First-principles data

DFT-HSE06 gives Li$_{4}$(O$_{2}$)$_{3}$ [Cc, monoclinic] a calculated band gap E$_{g}$ of 0.00 eV.
DFT-HSE06 gives Ca$_{2}$GaGeAs [P2$_{1}$/m, monoclinic] a calculated band gap E$_{g}$ of 0.24 eV.